Task: estimate the r2SCAN result for the iron rhodium antimonide FeRhSb6 (C2/m).
Answer: mean atomic volume 24.8 Å³ per atom

Q: What does HSE06 give for Li2MgGeTe4 (I-4)?
A: The calculated energy gap is 1.91 eV.

Task: estimate the RPA, on RPBE's structures result for the (001) facet of γ-TiCu (P4/nmm) (sites: 1).
Answer: ΔE_Cl* (RPA) -1.72 eV

Task: estimate the r²SCAN+rVV10 result for the bismuth rhodium telluride BiRhTe (P2_13).
Answer: net magnetization 0.00 Bohr magnetons per atom